Computed values

ordered InSe₂.₅S₀.₅ [P1] (+2% uniaxial deformation along [001]) was studied in r²SCAN+D3(BJ), where its cell length a equals 4.030 Å, its lattice constant b equals 6.912 Å, its cell length c equals 9.085 Å, its mass density equals 4.815 g/cm³, its average nearest-neighbour interatomic distance equals 2.432 Å and its minimum first-shell coordination distance d_min of In equals 2.486 Å.